Task: estimate the r²SCAN+rVV10 result for C₁₄H₁₁NO₃S in P1̄.
Answer: absolute value of the nuclear quadrupole coupling constant of sulfur 26.1 MHz and highest S NQR frequency 13.4 MHz